Computed values

Within PBEsol ΔSCF on r²SCAN+rVV10 geometries, a C atom (in C2H5S; bonded to 2 H, C and S) of reacted EtSH (split into C2H5S (on Si) and H (on O)) on surface of dried amorphous SiO2, with exposed Si atoms under strain and 1.4 free OH per square nanometre (0.69 nm⁻² coverage) (remark: not checked against measurements; one small patch, and a learned potential made the glass; the surface is metastable, as it has a lower form; other products may be lower) is found to have a core-level C 1s binding-energy shift (relative to C bonded to 2 H, C and S in gaseous EtSH) of -0.72 eV.